First-principles data

DFT-LDA predicts that polar orthorhombic (Pca21) ZrO2 with Mg on 3.12% of the cation sites and compensating vacancies on 1.56% of the O sites (zero external stress, one Zr31MgO63 SQS supercell, one domain, index 1 for the long axis and 3 for the polar axis, pointing along P relative to fluorite) (remark: not checked against measurements) has a piezoelectric tensor component e33 of -1.60 C m⁻², a piezoelectric tensor component e31 of -0.97 C m⁻², a piezoelectric tensor component e32 of -1.66 C m⁻², a piezoelectric tensor component e15 of -0.16 C m⁻² and a piezoelectric tensor component e24 of 0.77 C m⁻².
GGA-PBEsol predicts that wurtzite GaN with 25% Mg and 25% Si on the cation sublattice (zero stress, one Ga24Mg12Si12N48 special quasirandom structure (SQS), single-domain) (remark: not checked against measurements) has a piezoelectric tensor component e33 of 1.09 C m⁻², a piezoelectric tensor component e31 of -0.45 C m⁻², a piezoelectric tensor component e15 of -0.28 C m⁻² and a substrate-clamped piezoelectric coefficient (e31,f) of -0.78 C m⁻².
r2SCAN+rVV10 predicts that wurtzite Al0.75Sc0.25N alloyed with Y at 16.7% of the cation sites ((0001) film, biaxial strain ε = +3%, one Al28Sc12Y8N48 quasirandom cell, no domain walls) (remark: not checked against measurements) has a piezoelectric tensor component e33 of 3.41 C m⁻², a piezoelectric tensor component e31 of -0.68 C m⁻², a piezoelectric tensor component e15 of -0.11 C m⁻² and a substrate-clamped piezoelectric coefficient (e31,f) of -3.39 C m⁻².
r2SCAN meta-GGA gives wurtzite ZnO with Mg on 58.3% of the cation sites (stress-free, one quasi-random Mg28Zn20O48 cell, single domain) (remark: not checked against measurements) a piezoelectric tensor component e33 of 1.53 C m⁻², a piezoelectric tensor component e31 of -0.64 C m⁻², a piezoelectric tensor component e15 of -0.44 C m⁻² and a substrate-clamped piezoelectric coefficient (e31,f) of -1.53 C m⁻².
GGA-PBEsol predicts that wurtzite GaN alloyed with Sc at 16.7% of the cation sites ((0001) film, biaxial strain ε = -1%, one Ga40Sc8N48 quasirandom cell, no domain walls) (remark: not checked against measurements) has a piezoelectric tensor component e33 of 0.94 C m⁻², a piezoelectric tensor component e31 of -0.55 C m⁻², a piezoelectric tensor component e15 of -0.34 C m⁻² and a substrate-clamped piezoelectric coefficient (e31,f) of -0.89 C m⁻².
DFT-LDA predicts that wurtzite Al0.75Sc0.25N alloyed with In at 12.5% of the cation sites (zero stress, one Al30Sc12In6N48 special quasirandom structure (SQS), single-domain) (remark: not checked against measurements) has a piezoelectric tensor component e33 of 2.18 C m⁻², a piezoelectric tensor component e31 of -0.73 C m⁻², a piezoelectric tensor component e15 of -0.33 C m⁻² and a substrate-clamped piezoelectric coefficient (e31,f) of -1.93 C m⁻².
r2SCAN meta-GGA predicts that wz-AlN:Sc (41.7 at.% of cations) with Sc in unbroken [0001] columns (fully relaxed Al28Sc20N48 supercell, single-domain) has a piezoelectric tensor component e33 of 2.83 C m⁻², a piezoelectric tensor component e31 of -0.77 C m⁻², a piezoelectric tensor component e15 of -0.21 C m⁻² and a substrate-clamped piezoelectric coefficient (e31,f) of -2.78 C m⁻².
DFT-LDA gives wurtzite AlN alloyed with Sc at 16.7% of the cation sites ((0001) film, biaxial strain ε = -2%, one Al40Sc8N48 quasirandom cell, no domain walls) (remark: not checked against measurements) a piezoelectric tensor component e33 of 1.59 C m⁻², a piezoelectric tensor component e31 of -0.80 C m⁻², a piezoelectric tensor component e15 of -0.47 C m⁻² and a substrate-clamped piezoelectric coefficient (e31,f) of -1.46 C m⁻².
r2SCAN meta-GGA predicts that polar orthorhombic (Pca21) Hf0.5Zr0.5O2 with Gd on 12.5% of the cation sites and compensating vacancies on 3.12% of the O sites (coherently strained (111) film, -2% biaxial, disorder represented by one Hf14Zr14Gd4O62 quasirandom cell, single ferroelectric domain, 1-axis long, 3-axis parallel to the fluorite-referenced polarization) (remark: not checked against measurements) has a piezoelectric tensor component e33 of -0.98 C m⁻², a piezoelectric tensor component e31 of -0.55 C m⁻², a piezoelectric tensor component e32 of -1.09 C m⁻², a piezoelectric tensor component e15 of 0.10 C m⁻² and a piezoelectric tensor component e24 of 0.69 C m⁻².
r2SCAN+rVV10 gives wurtzite AlN with Mg on 16.7% of the cation sites and Hf on 16.7% of the cation sites ((0001) film at -2% biaxial strain, one quasi-random Al32Mg8Hf8N48 cell, single domain) (remark: not checked against measurements) a piezoelectric tensor component e33 of 1.77 C m⁻², a piezoelectric tensor component e31 of -0.73 C m⁻², a piezoelectric tensor component e15 of -0.44 C m⁻² and a substrate-clamped piezoelectric coefficient (e31,f) of -1.50 C m⁻².
r2SCAN+rVV10 gives wurtzite AlN with Zn on 4.17% of the cation sites and O on 4.17% of the anion sites (zero stress, one Al46Zn2N46O2 special quasirandom structure (SQS), single-domain) (remark: not checked against measurements) a piezoelectric tensor component e33 of 1.49 C m⁻², a piezoelectric tensor component e31 of -0.57 C m⁻², a piezoelectric tensor component e15 of -0.32 C m⁻² and a substrate-clamped piezoelectric coefficient (e31,f) of -0.99 C m⁻².
r2SCAN+rVV10 gives polar orthorhombic HfO2 doped with 6.25% La (cation-site basis) with both compensating (1.56%) and uncompensated (3.12%) vacancies on the O sites (zero external stress, one Hf30La2O61 SQS supercell, one domain, index 1 for the long axis and 3 for the polar axis, pointing along P relative to fluorite) (remark: not checked against measurements) a piezoelectric tensor component e33 of -1.57 C m⁻², a piezoelectric tensor component e31 of -1.43 C m⁻², a piezoelectric tensor component e32 of -1.44 C m⁻², a piezoelectric tensor component e15 of -0.20 C m⁻² and a piezoelectric tensor component e24 of 0.60 C m⁻².
r2SCAN meta-GGA gives wurtzite GaN with Ge on 18.8% of the cation sites and compensating vacancies on 6.25% of the cation sites (stress-free, one quasi-random Ga36Ge9N48 cell, single domain) (remark: not checked against measurements) a piezoelectric tensor component e33 of 0.72 C m⁻², a piezoelectric tensor component e31 of -0.39 C m⁻², a piezoelectric tensor component e15 of -0.27 C m⁻² and a substrate-clamped piezoelectric coefficient (e31,f) of -0.56 C m⁻².
r2SCAN meta-GGA predicts that wurtzite-type ZnO containing La at 12.5% of cation sites and charge-balancing cation vacancies at 6.25% of cation sites (zero stress, one Zn39La6O48 special quasirandom structure (SQS), single-domain) (remark: not checked against measurements) has a piezoelectric tensor component e33 of 1.30 C m⁻², a piezoelectric tensor component e31 of -0.47 C m⁻², a piezoelectric tensor component e15 of -0.55 C m⁻² and a substrate-clamped piezoelectric coefficient (e31,f) of -1.16 C m⁻².
DFT-LDA gives polar orthorhombic (Pca21) HfO2 with Y on 6.25% of the cation sites and Ta on 6.25% of the cation sites (coherently strained (001) film, -2% biaxial, disorder represented by one Hf28Y2Ta2O64 quasirandom cell, single ferroelectric domain, 1-axis long, 3-axis parallel to the fluorite-referenced polarization) (remark: not checked against measurements) a piezoelectric tensor component e33 of -0.96 C m⁻², a piezoelectric tensor component e31 of -0.76 C m⁻², a piezoelectric tensor component e32 of -1.41 C m⁻², a piezoelectric tensor component e15 of 0.03 C m⁻² and a piezoelectric tensor component e24 of 0.89 C m⁻².
r2SCAN meta-GGA gives polar orthorhombic (Pca21) Hf0.5Zr0.5O2 with La on 3.12% of the cation sites and Ta on 3.12% of the cation sites (stress-free, one quasi-random Hf15Zr15LaTaO64 cell, single domain, axis 1 the long one and 3 along the polarization as counted from fluorite) (remark: not checked against measurements) a piezoelectric tensor component e33 of -1.51 C m⁻², a piezoelectric tensor component e31 of -2.21 C m⁻², a piezoelectric tensor component e32 of -1.70 C m⁻², a piezoelectric tensor component e15 of -0.34 C m⁻² and a piezoelectric tensor component e24 of 0.70 C m⁻².